DFT results

H3PO4 in #14, after r2SCAN+rVV10 structural relaxation by RPA => formation energy -1.6 eV per atom [experimental value: formation enthalpy -1279 kJ/mol, or -1.657 eV/atom (single crystal, 298.15 K, relative to white phosphorus)]